Simulation summary

m-ZrO$_2$, Nb$_{\mathrm{Zr}}$ defect, charge 0, spin 1/2, about C1 symmetry, nucleus: Nb with 7 O at 2.00 to 2.27 Å, part of the defect and with the most spin
functional: PBEsol on HSE06 geometries
remark: transition-metal guests' couplings missed their lab check; the orbital term is left out, and may be large
dipolar ⁹³Nb hyperfine coupling T (A∥ = A$_{iso}$ + 2T): 94.6 MHz

monoclinic HfO$_2$, Nb$_{\mathrm{Hf}}$–V$_{\mathrm{O}}$ pair, charge 0, spin 1/2, on the O site with 4 Hf at a mean 2.20 Å, about C1 symmetry, nucleus: Nb with 6 O at 2.04 to 2.24 Å, part of the defect and with the most spin
functional: HSE06 hybrid DFT
remark: transition-metal guests' couplings missed their lab check; the orbital term is left out, and may be large
dipolar ⁹³Nb hyperfine coupling T (A∥ = A$_{iso}$ + 2T): -92.5 MHz